compound & space group & case & theory & remark & result \\
\hline
Al$_{2}$Te$_{5}$ & C2/m & two-dimensional (2D) nanosheet, number of layers: 3 & vdW-DF-C09 & - & ionization potential 4.73 eV \\
ZnHg$_{4}$Se$_{2}$Te$_{3}$ & Cm & - & Stillinger-Weber (force field) & - & shear modulus (Hill average) 17.33 GPa; Young's modulus (Hill average) 46.46 GPa; highest zone-centre vibration of the computed cell 292.2 cm⁻¹; energy of mixing from Zn5Se2Te3 and Hg5Se2Te3 in the Imm2 structure 5.828 meV/atom; Poisson's ratio (Hill average) 0.341; longitudinal speed of sound in a polycrystal 3.041 km/s \\
Y2Rh2Zn & Immm & (100) surface, 10.2 Å film & r2SCAN meta-GGA & doubtful & density of states within about 0.2 eV of the Fermi level 0.509 states/eV per atom \\
AgGaO2 & Pna21 & P substituting for O (3-fold site), 1 in 16 & DFT-LDA & - & net spin moment of the cell 0.924 μB; largest spin moment on one atom 0.133 μB \\